amorphous InGaZnO4 of low density (5.24 g/cm³), Zn atom (neighbours O at 1.93, 2.06, 2.18 and 2.30 Å; H at 1.78 Å; nearest metal Zn at 2.82 Å; 1.78 Å from the defect) at an O vacancy holding one H (charge 0; as H on metal; the missing O was bonded to 1 Ga and 2 Zn; nearest metals Ga at 1.8 Å, Zn at 1.9 Å, Zn at 2.1 Å, Zn at 2.8 Å and Zn at 3.8 Å)
functional: LAK on r²SCAN geometries
remark: not checked against measurements; a learned potential made the glass; it may ionize in a larger cell; the isotropic part lacks core polarization; this form is never the stable one in HSE06
contact hyperfine coupling to the Zn-67 nucleus: 53.4 MHz
⁶⁷Zn hyperfine principal value (smallest in magnitude): 50.6 MHz
principal value of A(⁶⁷Zn) with the second-largest magnitude: 51.2 MHz
zinc-67 principal hyperfine parameter A of largest magnitude: 58.5 MHz

amorphous Ga-Zn-O with Ga:Zn = 1:5, Zn atom (neighbours O at 1.96, 2.03 and 2.06 Å; nearest metal Zn at 2.55 Å; 4.14 Å from the defect) at an O vacancy holding one H (charge 0; as H on metal; the missing O was bonded to 1 Ga and 2 Zn; nearest metals Ga at 1.6 Å, Zn at 2.1 Å, Zn at 2.9 Å, Zn at 3.1 Å and Zn at 3.5 Å)
functional: DFT (r2SCAN)
remark: not checked against measurements; a learned potential made the glass; the isotropic part lacks core polarization; this form is never the stable one in HSE06
contact hyperfine coupling to the Zn-67 nucleus: 251 MHz
⁶⁷Zn hyperfine principal value (smallest in magnitude): 240 MHz
principal value of A(⁶⁷Zn) with the second-largest magnitude: 243 MHz
zinc-67 principal hyperfine parameter A of largest magnitude: 272 MHz

a-In–Ga–Zn–O with cation ratio In:Ga:Zn = 1:3:6, Zn atom (neighbours O at 2.00, 2.01 and 2.03 Å; nearest metal Zn at 2.83 Å; 2.19 Å from the defect) at an O vacancy holding one H (charge 0; as H on metal; the missing O was bonded to 1 Ga and 3 Zn; nearest metals Zn at 1.8 Å, Ga at 1.9 Å, Zn at 2.2 Å, Zn at 2.7 Å and Zn at 3.5 Å)
functional: DFT (r2SCAN)
remark: not checked against measurements; a learned potential made the glass; it may ionize in a larger cell; the isotropic part lacks core polarization; this form is never the stable one in HSE06
contact hyperfine coupling to the Zn-67 nucleus: 137 MHz
⁶⁷Zn hyperfine principal value (smallest in magnitude): 132 MHz
principal value of A(⁶⁷Zn) with the second-largest magnitude: 134 MHz
zinc-67 principal hyperfine parameter A of largest magnitude: 146 MHz